DFT results

| formula | space group | theory | remark | K/G | longitudinal sound velocity [km/s] | shear wave velocity [km/s] | Debye velocity [km/s] | Debye temperature [K] | minimum lattice thermal conductivity [W/(m K)] |
|---|---|---|---|---|---|---|---|---|---|
| strontium gallate (SrGa$_{2}$O$_{4}$) | I$\bar{4}$2d, No. 122 | r2SCAN meta-GGA | - | 2.56 | 5.53 | 2.80 | 3.14 | 394 | 1.1 |
| C4H6MnO6 | P212121 | r2SCAN+U+rVV10 | - | 2.56 | 4.81 | 2.44 | 2.73 | 386 | 1.2 |
| Zr3Ti2In3 | P63/mcm | r2SCAN meta-GGA | metallic, and in good metals electrons carry most of the heat | 1.85 | 5.09 | 2.85 | 3.18 | 341 | 0.78 |
| Rb$_{2}$NpS$_{4}$ | I4/mmm, No. 139 | r2SCAN+rVV10 | - | 2.49 | 3.52 | 1.80 | 2.02 | 192 | 0.40 |
| Hf$_{4}$Fe$_{3}$Rh | Pmmm, No. 47 | r2SCAN meta-GGA | metallic, and in good metals electrons carry most of the heat | 2.19 | 4.55 | 2.43 | 2.71 | 320 | 0.82 |
| Ba$_{5}$Pd$_{2}$Ag | I4/mcm, No. 140 | r2SCAN meta-GGA | metallic, and in good metals electrons carry most of the heat | 2.61 | 2.40 | 1.21 | 1.35 | 120 | 0.24 |
| SrAgScSe2S | Cmcm | r2SCAN meta-GGA | - | 1.89 | 4.33 | 2.41 | 2.68 | 281 | 0.63 |
| CaRh$_{2}$Si$_{2}$ | I4/mmm, No. 139 | r2SCAN meta-GGA | metallic, and in good metals electrons carry most of the heat | 1.57 | 6.34 | 3.72 | 4.13 | 481 | 1.2 |